DFT results

Crystal	Symmetry	System	Functional	Remark	Result
ordered CdSe₀.₆Te₀.₄ (100)	I4̄m2, tetragonal	t_film = 4.4 Å	HSE06	-	mean distance to the nearest neighbour 2.620 Å; distance between the film's outermost nuclei 2.935 Å; shortest distance between two atoms 2.571 Å
CoPd₂ (001)	Immm, orthorhombic	t_film = 4.0 Å	PBEsol	-	mean distance to the nearest neighbour 2.569 Å; distance between the film's outermost nuclei 2.546 Å; shortest distance between two atoms 2.546 Å
NbRu₅Si₄ (110)	P4/mmm, tetragonal	t_film = 8.2 Å	r2SCAN	-	mean distance to the nearest neighbour 2.489 Å; distance between the film's outermost nuclei 6.328 Å; shortest distance between two atoms 2.420 Å
Pt2AuAg3	P-3m1	(0001) surface, 21.2 Å film	r2SCAN	-	mean distance to the nearest neighbour 2.818 Å; distance between the film's outermost nuclei 19.08 Å; shortest distance between two atoms 2.807 Å
Ca₂PSb₂Sc₂ (100)	I4/mmm, tetragonal	t_film = 7.2 Å	r2SCAN	-	mean distance to the nearest neighbour 2.759 Å; distance between the film's outermost nuclei 5.458 Å; shortest distance between two atoms 2.439 Å
F₆HfMn (101̄0)	R3̄, rhombohedral	t_film = 6.7 Å	r2SCAN	-	mean distance to the nearest neighbour 1.987 Å; distance between the film's outermost nuclei 7.014 Å; shortest distance between two atoms 1.881 Å
FeTaZr₂ (110)	P4mm, tetragonal	t_film = 10.9 Å	r2SCAN	-	mean distance to the nearest neighbour 2.688 Å; distance between the film's outermost nuclei 8.888 Å; shortest distance between two atoms 2.446 Å
BaPdRhSb₂	-	thin (100)-oriented layer, ~9 Å thick, indexed on the ordered crystal's axes, outermost Rh replaced by Co	PBEsol	-	mean distance to the nearest neighbour 2.701 Å; height between the outermost atoms 7.271 Å; distance from a replaced site to the nearest atom of the rest of the film 2.473 Å
TiZn₃Zr₂	-	thin (101)-oriented layer, around 12 Å thick, {310} surface in the parent cubic setting, substitutional Cd on the outermost Zn sites	PBEsol	-	mean distance to the nearest neighbour 2.771 Å; height between the outermost atoms 12.15 Å; distance from a replaced site to the nearest atom of the rest of the film 2.883 Å
MoRh2Al	P4/mmm	(110) surface, 7.9 Å film	r2SCAN	-	mean distance to the nearest neighbour 2.529 Å; distance between the film's outermost nuclei 6.387 Å; shortest distance between two atoms 2.475 Å
BaInPdSn₂	-	thin (100)-oriented layer, ~10 Å thick, indexed on the ordered crystal's axes, outermost In replaced by Cd	PBEsol	-	mean distance to the nearest neighbour 2.834 Å; height between the outermost atoms 7.449 Å; distance from a replaced site to the nearest atom of the rest of the film 2.722 Å
In5PAs4	Imm2	(100) surface, 8.5 Å film	HSE06	-	mean distance to the nearest neighbour 2.586 Å; distance between the film's outermost nuclei 7.029 Å; shortest distance between two atoms 2.520 Å
α-nickel(II) sulfide (101̄0)	P6₃/mmc, hexagonal	t_film = 11.8 Å	r2SCAN	-	mean distance to the nearest neighbour 2.326 Å; distance between the film's outermost nuclei 10.76 Å; shortest distance between two atoms 2.312 Å
Au₂Bi₂InSb	-	thin (112̄0)-oriented layer, ~9 Å thick, indexed on the ordered crystal's axes, outermost In replaced by Ag	PBEsol	-	mean distance to the nearest neighbour 2.773 Å; height between the outermost atoms 8.003 Å; distance from a replaced site to the nearest atom of the rest of the film 2.721 Å
MnAuAg	I4mm	(110) surface, 7.1 Å film	r2SCAN	-	mean distance to the nearest neighbour 2.765 Å; distance between the film's outermost nuclei 4.809 Å; shortest distance between two atoms 2.744 Å
beta-calcium nitride (101̄0)	-	t_film = 7.1 Å	r2SCAN	-	mean distance to the nearest neighbour 2.250 Å; distance between the film's outermost nuclei 5.262 Å; shortest distance between two atoms 2.182 Å
CrRu3	P63/mmc	(0001) surface, 6.3 Å film	PBEsol	-	mean distance to the nearest neighbour 2.513 Å; distance between the film's outermost nuclei 4.058 Å; shortest distance between two atoms 2.483 Å
AuCuPt₄ (110)	P4/mmm, tetragonal	t_film = 3.9 Å	r2SCAN	-	mean distance to the nearest neighbour 2.660 Å; distance between the film's outermost nuclei 2.298 Å; shortest distance between two atoms 2.585 Å
Ti3NSe	Cmcm	(110) surface, 9.2 Å film	r2SCAN	-	mean distance to the nearest neighbour 2.132 Å; distance between the film's outermost nuclei 8.477 Å; shortest distance between two atoms 1.972 Å
BiGeSbTe₄	C2/m, monoclinic	two-dimensional (2D) nanosheet, thickness of 2 layers	r²SCAN+rVV10	-	mean distance to the nearest neighbour 2.981 Å; height between the outermost atoms 24.86 Å; mean spacing of the layers 13.93 Å
CrIr (101)	P4/mmm, tetragonal	t_film = 6.4 Å	PBEsol	doubtful	mean distance to the nearest neighbour 2.551 Å; distance between the film's outermost nuclei 4.163 Å; shortest distance between two atoms 2.547 Å
BaMnF4	Cmc21	(010) surface, 7.5 Å film	HSE06	not the ground state	mean distance to the nearest neighbour 2.164 Å; distance between the film's outermost nuclei 5.904 Å; shortest distance between two atoms 2.035 Å
NiSc₃Zn₂ (100)	Cmmm, orthorhombic	t_film = 11.6 Å	r2SCAN	-	mean distance to the nearest neighbour 2.719 Å; distance between the film's outermost nuclei 9.542 Å; shortest distance between two atoms 2.564 Å
BaBi₂O₆ (101̄1)	P3̄1m, trigonal	t_film = 3.7 Å	HSE06	-	mean distance to the nearest neighbour 2.098 Å; distance between the film's outermost nuclei 2.686 Å; shortest distance between two atoms 1.959 Å